We ran a photodiode's simulation (drift-diffusion, with HSE06's gap and carriers and r²SCAN+rVV10's spectrum) on BaYAgSe3 (space group Cmcm, #63) and found that its bandwidth × quantum efficiency is 0.00 GHz and its QE (λ = 850 nm) is 0.00 %.
When K2Cd3Te4 (space group Pnma, #62) is calculated with a photodiode's simulation (drift-diffusion, with HSE06's gap and AMSET on r²SCAN's bands), the bandwidth × quantum efficiency is 0.00 GHz and the QE (λ = 670 nm) is 0.00 %.
We ran a photodiode's simulation (drift-diffusion, with HSE06's gap and AMSET on r²SCAN's bands) on RbSmS2 (space group R-3m, #166) and found that its bandwidth × quantum efficiency is 0.00 GHz and its QE (λ = 580 nm) is 0.00 %.
We ran a photodiode's simulation (drift-diffusion, with HSE06's gap and carriers and r²SCAN+rVV10's spectrum) on Ba2Ag2ThSe5 (space group C2/m, #12) and found that its bandwidth × quantum efficiency is 0.00 GHz and its QE (λ = 850 nm) is 0.00 %.
When forsterite (magnesium orthosilicate) (space group Pnma, #62) is calculated with a photodiode's simulation (drift-diffusion, with HSE06's gap and AMSET on r²SCAN's bands), the bandwidth × quantum efficiency is 0.00 GHz and the QE (λ = 193 nm) is 0.00 %.
We ran a photodiode's simulation (drift-diffusion, with HSE06's gap and AMSET on r²SCAN's bands) on strontium nitrate (space group Pa-3, #205) and found that its bandwidth × quantum efficiency is 0.00 GHz and its QE (λ = 248 nm) is 0.00 %.
We ran a photodiode's simulation (drift-diffusion, with HSE06's gap and AMSET on r²SCAN's bands) on Zn2Al2S5 (space group P21) and found that its bandwidth × quantum efficiency is 0.00 GHz and its QE (λ = 355 nm) is 0.00 %.
We ran a photodiode's simulation (drift-diffusion, with HSE06's gap and AMSET on r²SCAN's bands) on gamma-YDS (space group P21/c, #14) and found that its bandwidth × quantum efficiency is 0.00 GHz and its QE (λ = 193 nm) is 0.00 %.
We ran a photodiode's simulation (drift-diffusion, with HSE06's gap and AMSET on r²SCAN's bands) on Li2C2 (space group Immm) and found that its bandwidth × quantum efficiency is 0.00 GHz and its QE (λ = 670 nm) is 0.00 %.
We ran a photodiode's simulation (drift-diffusion, with HSE06's gap and AMSET on r²SCAN's bands) on Bi4O7 (space group P-1) and found that its bandwidth × quantum efficiency is 0.00 GHz and its QE (λ = 580 nm) is 0.00 %.
We ran a photodiode's simulation (drift-diffusion, with HSE06's gap and carriers and r²SCAN+rVV10's spectrum) on CoScTe (space group F-43m) and found that its bandwidth × quantum efficiency is 0.00 GHz and its QE (λ = 850 nm) is 0.00 %.
When Mg2HgTe3 (space group Cc, #9) is calculated with a photodiode's simulation (drift-diffusion, with HSE06's gap and carriers and r²SCAN's spectrum), the bandwidth × quantum efficiency is 0.00 GHz and the QE (λ = 940 nm) is 0.00 %.